DFT results

NH3(a) → NH2(a) + H(a) on the Ru(10-11) facet
functional: harmonic transition-state theory on r2SCAN+rVV10//rev-vdW-DF2
remark: the same calculation in rev-vdW-DF2 missed its lab check on barriers
200 °C forward rate constant, log10(k/s⁻¹): 4.4
300 °C forward rate constant, log10(k/s⁻¹): 5.7
400 °C forward rate constant, log10(k/s⁻¹): 6.6
log10 of the backward rate constant in site⁻¹ s⁻¹ at 300 °C and unit coverages: 1.0
reactive sticking coefficient at 300 °C (log10): 0.0

the reaction MoO(EtCp)* → MoO* + (EtCp)* on Mo(110)
functional: harmonic transition-state theory on optB88-vdW//rev-vdW-DF2
remark: the same calculation in rev-vdW-DF2 missed its lab check on barriers; the saddle has no imaginary mode on a rigid slab
200 °C forward rate constant, log10(k/s⁻¹): 3.4
300 °C forward rate constant, log10(k/s⁻¹): 4.9
400 °C forward rate constant, log10(k/s⁻¹): 6.0
log10 of the backward rate constant in site⁻¹ s⁻¹ at 300 °C and unit coverages: 8.9